When the neutral Ge vacancy (VGe) (next to 1 Ge and 3 Si) in ordered Ge0.75Si0.25 (P63mc) (32-atom simulation cell) is calculated with GGA-PBE, the average nearest-neighbor outward relaxation at the defect site is -0.144 Å and the maximum change in position of a host atom is 0.528 Å.